[ωB97M-V/SMD//B3LYP-D4] the aqueous cleavage of the Si-N bond of Si(NHSiH3)(OSiH3)(OH)-NHSiH3 (a cluster model of silicon oxynitride) by OH⁻, 3 further explicit waters, etchant at 1 mol/L, associative path (remark: this method missed its lab check; the change with temperature is unreliable; ωB97M-V's Si-N barriers are far below those from measured etch rates): largest free energy barrier at 80 °C measured from the reactants or any preceding minimum = 50.6 kJ mol⁻¹, decadic logarithm of the Eyring–Polanyi rate per bond in s⁻¹ at 80 °C with etchant at 1 mol dm⁻³ = 5.4